Calculations on Mg2CdS3 [#164] with r²SCAN+rVV10 yield a G-modulus of 50 GPa and an E of 125 GPa. Calculations on LaCuTeS [P21/c] with r²SCAN+rVV10 yield a G-modulus of 37 GPa and an E of 94 GPa. Calculations on NaPt4Ge2 [P42/mnm] with r2SCAN yield a G-modulus of 45 GPa and an E of 123 GPa. With r2SCAN, we obtain for VCr8 [#139] a G-modulus of 104 GPa and an E of 242 GPa. With r2SCAN, we obtain for Ti2Ag5 [#139] a G-modulus of 39 GPa and an E of 104 GPa. With r2SCAN, we obtain for copper iron tin sulfide [#121] a G-modulus of 29 GPa and an E of 78 GPa. Calculations on PbLu2Se4 [#62] with r2SCAN yield a G-modulus of 29 GPa and an E of 73 GPa. Calculations on HgIn2Se4 [I-4] with r²SCAN+rVV10 yield a G-modulus of 16 GPa and an E of 41 GPa.